With r²SCAN, we obtain for rhombohedral BiPb$_{2}$Se$_{6}$Ti (space group R$\bar{3}$) (-3% (0001) biaxial strain) a strain along the (0001) plane normal of 3.404 %.

With HSE06+D3, we obtain for rhombohedral Bi$_{2}$Se$_{2}$Te (space group R3m) (+1% (0001) biaxial strain) a strain along the (0001) plane normal of -1.049 %.

Calculations on rhombohedral Ga$_{5}$In$_{2}$P$_{6}$Sb (space group R3m) (+0.75% (0001) biaxial strain) with HSE yield a strain along the (0001) plane normal of -0.316 %.

Calculations on delafossite YCuO2 (space group R-3m) (+2% biaxial strain in the (0001) plane) with HSE yield a strain along the (0001) plane normal of -1.194 %.

Calculations on In3GaTe2Se2 (space group R3m) (+2.4% biaxial strain in the (0001) plane) with HSE06+D3 yield a strain along the (0001) plane normal of -2.256 %.

With HSE, we obtain for InGaS3 (space group P61) (+1% biaxial strain in the (0001) plane) a strain along the (0001) plane normal of -0.593 %.

With GGA-PBEsol, we obtain for trigonal silver indium ditelluride (AgInTe$_{2}$) (space group P3m1) (-1.6% (0001) biaxial strain) a strain along the (0001) plane normal of 1.349 %.

Calculations on hexagonal PbRhSc$_{3}$SiY$_{3}$ (space group P$\bar{6}$) (-3.6% (0001) biaxial strain) with r²SCAN yield a strain along the (0001) plane normal of 4.344 %.

Calculations on trigonal ClEu$_{2}$H$_{3}$ (space group P$\bar{3}$m1) (+1.6% (0001) biaxial strain) with GGA-PBEsol yield a strain along the (0001) plane normal of -1.050 %.

Calculations on rhombohedral HfNi$_{2}$Si$_{2}$Ti (space group R3m) (-0.5% (0001) biaxial strain) with HSE yield a strain along the (0001) plane normal of 0.323 %.

Calculations on rhombohedral NbO$_{12}$P$_{6}$ (space group R$\bar{3}$) (+1.2% (0001) biaxial strain) with r²SCAN+D3(BJ) yield a strain along the (0001) plane normal of -0.052 %.

Calculations on trigonal Ga$_{5}$InP$_{2}$Sb$_{4}$ (space group P3m1) (+1.5% (0001) biaxial strain) with r²SCAN yield a strain along the (0001) plane normal of -0.563 %.

With r²SCAN+D3(BJ), we obtain for trigonal Se$_{4}$TaTe$_{2}$Ti$_{2}$ (space group P3m1) (-2% (0001) biaxial strain) a strain along the (0001) plane normal of 0.924 %.

With r²SCAN+rVV10, we obtain for trigonal Ga$_{2}$Ge$_{2}$Te$_{5}$ (space group P$\bar{3}$m1) (+0.5% (0001) biaxial strain) a strain along the (0001) plane normal of -0.438 %.

Calculations on hexagonal Co$_{2}$Nb (space group P6$_{3}$/mmc) (+0.8% (0001) biaxial strain) with GGA-PBEsol yield a strain along the (0001) plane normal of -0.600 %.

Calculations on Sn3Pt2Se10 (space group P-3m1) (+2% biaxial strain in the (0001) plane) with r²SCAN+D3(BJ) yield a strain along the (0001) plane normal of -2.716 %.

With GGA-PBEsol, we obtain for D019 Fe$_{3}$Ga (-1% (0001) biaxial strain) a strain along the (0001) plane normal of 0.555 %.

With r²SCAN+D3(BJ), we obtain for TiPt2Se3Te3 (space group P31m) (+1.2% biaxial strain in the (0001) plane) a strain along the (0001) plane normal of -2.720 %.

Calculations on trigonal AlBN$_{2}$ (space group P3m1) (+1.5% (0001) biaxial strain) with GGA-PBEsol yield a strain along the (0001) plane normal of -0.548 %.

Calculations on CdCu7O8 (space group P3m1) (-1.5% biaxial strain in the (0001) plane) with r²SCAN yield a strain along the (0001) plane normal of 1.534 %.

Calculations on CsLaSTe (space group R3m) (-1.2% biaxial strain in the (0001) plane) with HSE yield a strain along the (0001) plane normal of 0.812 %.

Calculations on hexagonal N$_{3}$NbTa$_{2}$ (space group P$\bar{6}$) (-0.75% (0001) biaxial strain) with r²SCAN yield a strain along the (0001) plane normal of 0.384 %.

With r²SCAN+rVV10, we obtain for rhombohedral Sn$_{3}$Te$_{4}$ (space group R$\bar{3}$m) (+1.5% (0001) biaxial strain) a strain along the (0001) plane normal of -1.542 %.

With HSE, we obtain for rhombohedral Al$_{4}$As$_{4}$InSb (space group R3m) (+0.5% (0001) biaxial strain) a strain along the (0001) plane normal of -0.254 %.